α-PbO2-type germanium oxide (010), 2 O termination above Ge
functional: DFT-r2SCAN
surface formation energy: 1.57 J m-2

cubic potassium bromoplatinate (111), KBr₃ termination above Pt, from the bulk band edges
functional: r2SCAN+rVV10
EA: 5.23 eV